## Ti2TaW2Mo4(100) surface (space group C2/m, No. 12), 19.1 Å film
MACE-MPA-0 (machine-learned potential) results
surface formation energy: 3.03 J/m2